{"formula": "Hg3Zn3Se2Te4", "sg": "Pmm2", "case": "neutral Hg vacancy (site 2 of 3), 24-atom cell", "xc": "r2SCAN", "average outward displacement of the defect's nearest neighbors [Å]": -0.423, "maximum host-atom displacement Δr_max [Å]": 1.095}
{"formula": "SnGe3S2Se2", "sg": "R3m, rhombohedral", "case": "neutral vacancy on the Ge sublattice (site 2 of 3), 32-atom cell", "xc": "PBEsol", "average outward displacement of the defect's nearest neighbors [Å]": 0.013, "maximum host-atom displacement Δr_max [Å]": 0.310}
{"formula": "La2ScZrAs4", "sg": "P2/m", "case": "neutral La vacancy (site 2 of 2), 32-atom cell", "xc": "r2SCAN", "average outward displacement of the defect's nearest neighbors [Å]": -0.005, "maximum host-atom displacement Δr_max [Å]": 0.084}
{"formula": "CaAuAgIn", "sg": "F-43m", "case": "neutral In vacancy, 32-atom cell", "xc": "r2SCAN", "average outward displacement of the defect's nearest neighbors [Å]": 0.098, "maximum host-atom displacement Δr_max [Å]": 0.106}
{"formula": "BaScP", "sg": "P4/nmm, tetragonal", "case": "neutral vacancy on the Sc sublattice, 24-atom cell", "xc": "r2SCAN", "average outward displacement of the defect's nearest neighbors [Å]": -0.080, "maximum host-atom displacement Δr_max [Å]": 0.333}
{"formula": "KHBr2", "sg": "P63/mmc", "case": "neutral Br vacancy, 32-atom cell", "xc": "HSE06", "average outward displacement of the defect's nearest neighbors [Å]": -0.901, "maximum host-atom displacement Δr_max [Å]": 0.901}
{"formula": "Pb3SSe2", "sg": "P21/m, monoclinic", "case": "neutral vacancy on the Se sublattice (site 2 of 2), 24-atom cell", "xc": "r2SCAN", "average outward displacement of the defect's nearest neighbors [Å]": -0.111, "maximum host-atom displacement Δr_max [Å]": 0.300}
{"formula": "Nb4InSiC2", "sg": "P-6m2, hexagonal", "case": "neutral vacancy on the Nb sublattice (site 2 of 2), 32-atom cell", "xc": "r2SCAN", "average outward displacement of the defect's nearest neighbors [Å]": 0.021, "maximum host-atom displacement Δr_max [Å]": 0.123}
{"formula": "Cd4Zn3Se2Te5", "sg": "R3m, rhombohedral", "case": "neutral vacancy on the Zn sublattice (site 1 of 3), 42-atom cell", "xc": "r2SCAN", "average outward displacement of the defect's nearest neighbors [Å]": -0.111, "maximum host-atom displacement Δr_max [Å]": 0.275}
{"formula": "MoBiF6", "sg": "R-3", "case": "neutral Bi-on-Mo antisite, 32-atom cell", "xc": "r2SCAN", "average outward displacement of the defect's nearest neighbors [Å]": 0.140, "maximum host-atom displacement Δr_max [Å]": 0.552}
{"formula": "Ga6N5P", "sg": "R3, rhombohedral", "case": "neutral vacancy on the N sublattice (site 3 of 3), 24-atom cell", "xc": "r2SCAN", "average outward displacement of the defect's nearest neighbors [Å]": -0.040, "maximum host-atom displacement Δr_max [Å]": 0.109}
{"formula": "SnSi7Ge8", "sg": "P-42m, tetragonal", "case": "neutral vacancy on the Si sublattice (site 1 of 4), 32-atom cell", "xc": "r2SCAN", "average outward displacement of the defect's nearest neighbors [Å]": -0.178, "maximum host-atom displacement Δr_max [Å]": 0.331}
{"formula": "Ca6MoO8", "sg": "Fm-3m", "case": "neutral O vacancy (6-fold site), 30-atom cell", "xc": "PBEsol", "average outward displacement of the defect's nearest neighbors [Å]": 0.047, "maximum host-atom displacement Δr_max [Å]": 0.057}
{"formula": "HfTi3N4", "sg": "I4/mmm, tetragonal", "case": "neutral Ti-on-Hf antisite, 32-atom cell", "xc": "r2SCAN", "average outward displacement of the defect's nearest neighbors [Å]": -0.028, "maximum host-atom displacement Δr_max [Å]": 0.051}
{"formula": "Ga2Al2NP3", "sg": "P1, triclinic", "case": "neutral vacancy on the P sublattice (site 2 of 3), 32-atom cell", "xc": "r2SCAN", "average outward displacement of the defect's nearest neighbors [Å]": -0.153, "maximum host-atom displacement Δr_max [Å]": 0.424}
{"formula": "Na2CaP2O7", "sg": "P-1, triclinic", "case": "neutral vacancy on the P sublattice (site 1 of 2), 48-atom cell", "xc": "PBEsol", "average outward displacement of the defect's nearest neighbors [Å]": -0.218, "maximum host-atom displacement Δr_max [Å]": 0.480}
{"formula": "KTlCl2", "sg": "P4/mmm, tetragonal", "case": "neutral vacancy on the Cl sublattice, 32-atom cell", "xc": "r2SCAN", "average outward displacement of the defect's nearest neighbors [Å]": 0.053, "maximum host-atom displacement Δr_max [Å]": 0.147}
{"formula": "Nb2CrRuN2", "sg": "P4mm, tetragonal", "case": "neutral vacancy on the N sublattice (next to 1 Cr and 5 Nb), 24-atom cell", "xc": "r2SCAN", "average outward displacement of the defect's nearest neighbors [Å]": -0.030, "maximum host-atom displacement Δr_max [Å]": 0.198}
{"formula": "TiNb4C4", "sg": "I4/m, tetragonal", "case": "neutral vacancy on the Ti sublattice, 36-atom cell", "xc": "r2SCAN", "average outward displacement of the defect's nearest neighbors [Å]": 0.052, "maximum host-atom displacement Δr_max [Å]": 0.052}
{"formula": "InAl5Sb6", "sg": "Pm, monoclinic", "case": "neutral vacancy on the Al sublattice (site 5 of 5), 24-atom cell", "xc": "r2SCAN", "average outward displacement of the defect's nearest neighbors [Å]": -0.111, "maximum host-atom displacement Δr_max [Å]": 0.202}
{"formula": "MgRh2Pt", "sg": "P4/mmm", "case": "neutral Rh vacancy, 32-atom cell", "xc": "r2SCAN", "average outward displacement of the defect's nearest neighbors [Å]": -0.020, "maximum host-atom displacement Δr_max [Å]": 0.101}
{"formula": "Cu3NbS3Se", "sg": "R3m", "case": "neutral Nb vacancy, 32-atom cell", "xc": "r2SCAN", "average outward displacement of the defect's nearest neighbors [Å]": -0.155, "maximum host-atom displacement Δr_max [Å]": 0.224}
{"formula": "Fe4Co3Ni", "sg": "R-3m", "case": "neutral Fe-on-Co antisite (site 2 of 2), 32-atom cell", "xc": "r2SCAN", "average outward displacement of the defect's nearest neighbors [Å]": 0.002, "maximum host-atom displacement Δr_max [Å]": 0.008}
{"formula": "LaPd9In2", "sg": "P4/mmm, tetragonal", "case": "neutral vacancy on the Pd sublattice (site 2 of 4), 24-atom cell", "xc": "r2SCAN", "average outward displacement of the defect's nearest neighbors [Å]": -0.033, "maximum host-atom displacement Δr_max [Å]": 0.058}